Calculated properties

According to MS-PBEl, Sr3Mg2 (space group P4/mmm) has a N(E) within ~0.2 eV of EF of 0.995 states/eV per atom.
According to r²SCAN+rVV10, ordered Al0.5Ga0.5BiO4 (space group No. 71) has a ΔE_mix vs. Cmmm GaBiO4 and Cmmm AlBiO4 of 1.541 meV/atom.
According to DFT-HSE06, a (1 1 0)-oriented surface of Cu2YLa (space group No. 225) (film thickness 9.9 Å) (remark: doubtful: it includes the strain energy of another functional's geometry) has a surface energy per unit area of 0.91 J/m2.
According to DFT-HSE06, a (1 0 1)-oriented surface of Ga3Zr5 (space group No. 140) (film thickness 4.8 Å) has a N(E) within ~0.2 eV of EF of 0.648 states/eV per atom.